First-principles data

* RbCoZnP2 (space group I-4m2): r²SCAN largest local moment 1.78 μB, net magnetization 0.00 T, absolute spin polarisation at the Fermi level 0.0 %, min(E_non-FM) − EFM -175.9 meV per magnetic atom
* YIr4B4 (space group P42/n): r²SCAN crystal density 13.07 g/cm3, energy above the lowest-energy combination of other phases -22 meV/atom, cohesive energy per atom 7.00 eV atom⁻¹, total DOS at the Fermi energy 0.24 per eV per atom
* Li7Pt2As3 (space group Imm2): r²SCAN enthalpy of formation -0.7 eV atom⁻¹
* CuPtO2 (space group Pmmm): GGA-PBE enthalpy of formation -0.5 eV atom⁻¹